DFT results

OH-terminated amorphous Al₂O₃ (7.2 OH nm⁻²), reaction O-H* + AlMe2(OiPr) → O-AlMe2* + iPrOH (AlMe2(OiPr) = isopropoxodimethylaluminium) at a full inhibitor layer of acetylacetone (enol) (bound by Hacac + OH* → C5H7O2* + H2O; 3.6 per nm²), 1.11 nm² periodic slab, gas held at 10 Pa / transition-state theory on ωB97M-V//r²SCAN+rVV10 (remark: not checked against measurements; one patch of a glass that a learned potential made; the slab has a lower form; with estimated vibrations) / log10 of the site-normalized net reaction rate in s⁻¹ at 150 °C, with competing channels neglected -12.4 / log10 of the site-normalized net reaction rate in s⁻¹ at 250 °C, with competing channels neglected -8.7 / log10 of the site-normalized net reaction rate in s⁻¹ at 350 °C, with competing channels neglected -7.7
SiO₂(101) surface (α-cristobalite) bearing 4.9 OH/nm² as single silanols, reaction O-H* + Hf(NEtMe)4 → O-Hf(NEtMe)3* + HNEtMe (first ligand exchange), 1.63 nm² surface cell / HSE06-D3(BJ)//r²SCAN+rVV10 (remark: r2SCAN+rVV10 missed its lab check on barriers; a barrierless path may exist; a lower path may exist) / activation barrier from the adsorbed state 0.03 eV / transition-state energy relative to the separated reactants -1.27 eV
GaAs, point defect O_As, defect charge -1, O in a relaxed off-site position, scattering by free carriers excluded, 1e20 defects per cm³ / r²SCAN + T-matrix and Boltzmann transport (remark: this method missed its lab check on dopants that give free carriers; rough, as a distortion around the defect is nearly unstable) / lattice thermal conductivity at 300 K with defect scattering from the mass difference only 36.6 W/m-K
non-crystalline In–Ga–Zn oxide with [In]:[Ga]:[Zn] = 2:1:3, In atom (neighbours O at 2.05, 2.12, 2.13, 2.17 and 2.22 Å; nearest metal Zn at 2.92 Å; 2.35 Å from the defect) at an O vacancy (charge +2; the missing O was bonded to 2 In and 1 Zn; nearest metals Zn at 2.1 Å, In at 2.2 Å, In at 2.3 Å, In at 3.3 Å and Zn at 3.5 Å) / r²SCAN ΔSCF (remark: not checked against measurements; a learned potential made the glass; without the cell's charged background, about 0.2 eV higher per unit of positive charge) / In 3d chemical shift in binding energy, referenced to the average of all In sites in the defect-free film -0.10 eV